Calculated properties

r2SCAN run on indium gallium oxide (amorphous, 3 In per 1 Ga), In atom (bonded to 5 O; to 6 O without the defect; 2.50 Å from the defect) at an O vacancy (charge +2; the missing O was bonded to 4 In and 1 Ga; nearest metals Ga at 2.2 Å, In at 2.2 Å, In at 2.4 Å, In at 2.5 Å and In at 2.6 Å) (remark: such values missed their lab check, which had only other elements; a learned potential made the glass; includes a lasting rearrangement of the glass) finished: QCC C_Q for In-115 = -68 MHz, EFG asymmetry parameter η = 0.20
LAK on r2SCAN geometries run on amorphous InGaZnO4 quenched at 270 K/ps, In atom (bonded to 5 O; 3.58 Å from the defect) at an O vacancy holding two H (charge 0; as two H on metals; the missing O was bonded to 2 Ga and 1 Zn; nearest metals Zn at 1.8 Å, Ga at 2.0 Å, Ga at 2.2 Å, In at 3.6 Å and Zn at 3.7 Å) (remark: such values missed their lab check, which had only other elements; a learned potential made the glass; includes a lasting rearrangement of the glass) finished: QCC C_Q for In-115 = 208 MHz
r2SCAN run on amorphous oxide with a metal composition of In:Ga:Zn = 1:1:2, In atom (bonded to 6 O; 3.83 Å from the defect) at an O vacancy holding one H (charge -1; as H on metal; the missing O was bonded to 1 Ga and 2 Zn; nearest metals Zn at 1.6 Å, Zn at 1.9 Å, Ga at 2.0 Å, Zn at 2.9 Å and Ga at 3.3 Å) (remark: such values missed their lab check, which had only other elements; a learned potential made the glass; it may ionize in a larger cell; metals trap two of the electrons, and in HSE06 such forms are almost never as stable as charge +1) finished: QCC C_Q for In-115 = -162 MHz, EFG asymmetry parameter η = 0.81
r2SCAN run on amorphous oxide with a metal composition of In:Ga:Zn = 4:1:1, In atom (bonded to 5 O; to 6 O without the defect; 2.60 Å from the defect) at an O vacancy holding one H (charge +1; as H on metal; the missing O was bonded to 4 In; nearest metals In at 2.0 Å, In at 2.3 Å, In at 2.6 Å, In at 2.6 Å and In at 3.5 Å) (remark: such values missed their lab check, which had only other elements; a learned potential made the glass) finished: QCC C_Q for In-115 = 289 MHz, EFG asymmetry parameter η = 0.48